According to r2SCAN+rVV10, CrB2 (P63/mmc) has an electronic DOS in a window of about ±0.4 eV centered on the Fermi energy of 0.352 states/eV per atom.

According to rMS-RPBEl, Br substituting for I (site 1 of 2) in Y7RuI12 (R-3) (1 in 24) has an electronic DOS in a window of about ±0.4 eV centered on the Fermi energy of 0.404 states/eV per atom, a spin polarization P close to the Fermi level of -20.88 %, a net magnetic moment of the simulation cell (spin only) of 1.964 Bohr magnetons and a largest local magnetic moment (spin contribution) of 0.147 Bohr magnetons.

According to vdW-DF3-opt1, La2Ru3CoGa4 (P-4m2) has an electronic DOS in a window of about ±0.4 eV centered on the Fermi energy of 0.743 states/eV per atom.

At the r²SCAN level, Li_Mn in cubic Mn1 Ti1 V1 W1 (F-43m) (1-in-8 replacement) shows an electronic DOS in a window of about ±0.4 eV centered on the Fermi energy of 1.141 states/eV per atom.

According to GAM, tetragonal Ga1 Ge4 La2 Ni3 (P-4m2) has an electronic DOS in a window of about ±0.4 eV centered on the Fermi energy of 0.462 states/eV per atom.

At the HSE06 level, K_Cs in tetragonal Br5 Cl1 Cs2 W1 (I4mm) (1-in-8 replacement) (remark: doubtful: it relaxed to a cell whose proportions differ from the given one's by over 8%) shows an electronic DOS in a window of about ±0.4 eV centered on the Fermi energy of 0.171 states/eV per atom.

According to r2SCAN+D3(BJ), hexagonal Mo3 N4 Ru1 (P-6m2) has an electronic DOS in a window of about ±0.4 eV centered on the Fermi energy of 0.537 states/eV per atom.

At the HSE06 level, B_C (site 4 of 4) in triclinic C8 Nb1 Ta3 Ti4 (P-1) (1-in-16 replacement) shows an electronic DOS in a window of about ±0.4 eV centered on the Fermi energy of 0.238 states/eV per atom.

At the r²SCAN level, v_Sc[0] (site 2 of 3) in tetragonal Au1 Pd4 Sc5 (P4/mmm) (40 atoms/cell) shows an electronic DOS in a window of about ±0.4 eV centered on the Fermi energy of 0.649 states/eV per atom.

According to PBEsol, Ni_Pt in L12 CrPt₃ (1-in-24 replacement) has an electronic DOS in a window of about ±0.4 eV centered on the Fermi energy of 1.080 states/eV per atom, a spin polarization P close to the Fermi level of 61.47 %, a net magnetic moment of the simulation cell (spin only) of 20.49 Bohr magnetons and a largest local magnetic moment (spin contribution) of 2.743 Bohr magnetons.

At the optPBE-vdW level, Ga_Zn in monoclinic As3 Ge1 In1 Zn1 (Cm) (1-in-6 replacement) shows an electronic DOS in a window of about ±0.4 eV centered on the Fermi energy of 0.087 states/eV per atom.

At the PBEsol level, Sc_Ca (17-fold site) in tetragonal Ca1 Si3 (I4/mmm) (1-in-16 replacement) shows an electronic DOS in a window of about ±0.4 eV centered on the Fermi energy of 0.349 states/eV per atom.